First-principles data

With rSCAN, we obtain for cubic InAg2Ca in Fm-3m (under an applied pressure of 6 GPa) an average volume per atom of 19.9 Å^3/atom.
Calculations on tetragonal Na4Fr4Te3Se in I4mm (uniaxially strained by +1% along [110]) with HISS yield an average volume per atom of 40.1 Å^3/atom.
With hybrid DFT (HSE06), we obtain for rhombohedral Cu3Ba in R-3m (lattice parameters set to BaPt3 values) a D(E) averaged from about 0.2 eV below to about 0.2 eV above E_F of 0.341 states/eV per atom.
Calculations on monoclinic In4MgCaO8 in Pm with hybrid DFT (HSE06) (remark: doubtful: it includes the strain energy of another functional's geometry) yield an E_f of -1.84 eV atom⁻¹.
With RPA@r²SCAN, we obtain for orthorhombic Sn2Ir3Ti3Li3Si in Imm2 an E_f of -0.76 eV atom⁻¹.
Calculations on orthorhombic ZnNiRuHf in Pmmm with PBEsol+DMFT yield a largest local d moment surviving at long times in the paramagnet of 0.000 μ_B, a max. instantaneous d moment of 1.404 μ_B and a ratio of the quasiparticle effective mass to the band mass of 1.090.
With DFT (r2SCAN), we obtain for cubic AuTi3N in Pm-3m (+3% (001) biaxial strain) a lowest optical phonon frequency at Γ (imaginary shown as negative) of 120.1 cm-1.
With r²SCANh, we obtain for tetragonal Mo2CaO4 in I41/amd a calculated lowest direct band-gap energy E_dir of 2.134 eV and a largest local spin magnetic moment μ_spin of 2.267 μ_B.
Calculations on Co2NbSi2 in I4/mmm with hybrid DFT (HSE06) yield an average volume per atom of 12.4 Å^3/atom.
Calculations on tetragonal TiRuHfSi2 in I-4m2 (lattice parameters set to HfRuNiSi2 values) with DFT (r2SCAN) (remark: without LO-TO splitting) yield a highest-frequency Γ mode without LO–TO splitting of 664 cm-1.
Calculations on monoclinic Zn2HgCdTe4 in Cm with DFT (PBEsol) yield a K_0 of 45 GPa.
With PET-OMat-S (machine-learned potential), we obtain for orthorhombic In5Sb3S3 in Pmm2 (remark: without LO-TO splitting) a highest-frequency Γ mode without LO–TO splitting of 342 cm-1.
Calculations on AlTe in R-3m with HSE06+D3(BJ) yield a calculated lowest direct band-gap energy E_dir of 2.254 eV.
With DFT (r2SCAN), we obtain for tetragonal Ga2CuLiSe4 in I-4 (uniaxially strained by -0.75% along [110]) a static k value of 9.6.
With hybrid DFT (HSE06), we obtain for cubic Cu4RhNb in F-43m (remark: without LO-TO splitting) a highest-frequency Γ mode without LO–TO splitting of 380 cm-1.
Calculations on hexagonal CuNi2Ru in P-6m2 (uniaxially strained by -0.75% along [1-100]) with DFT (PBEsol) yield an average volume per atom of 11.5 Å^3/atom.